{"formula": "Hf2ZrPd9", "sg": "No. 123", "case": "neutral vacant Pd site (Vac_Pd) (site 4 of 4), 24-atom cell, from the pure elements", "xc": "PET-MAD-S 1.6 (machine-learned potential)", "E_f [eV]": 2.28}